DFT results

| compound | space group | system | method | result |
|---|---|---|---|---|
| NaCu2VSe4 | P1 | - | r²SCAN+rVV10 | volume 23.5 A^3/atom |
| alpha-P3N5 | C2/c, No. 15 | - | DFT-HSE06 | theoretical lowest direct bandgap 5.33 eV |
| AuSnF8 | Cm | - | DFT-r2SCAN | volume 18.1 A^3/atom |
| Sr(BF4)F | P21 | - | DFT-r2SCAN | volumetric mass density 3.00 g/cc; energy of cohesion 5.38 eV atom⁻¹ |
| cubic NaBa2TcH6 | Fm-3m, No. 225 | - | DFT-r2SCAN | magnetic moment 0.00 Bohr magnetons per atom |
| LuNi2 Laves phase | Fd-3m | (100) surface, no spin | DFT-r2SCAN | specific surface energy 1.86 J/m² |
| monoclinic Li2Mn2OTe2 | P2_1/m, No. 11 | - | DFT-r2SCAN | spin polarisation of the current along its most favourable direction 0.0 %; max. AM spin splitting 0.00 eV; avg. altermagnetic splitting ΔE_avg 0.000 eV; energy by which the lowest altermagnetic ordering is favored over its best non-AM competitor -15.9 meV per magnetic atom |
| orthorhombic Tl3NiCl5 | Cmcm, No. 63 | - | r²SCAN+U | volume 26.7 A^3/atom |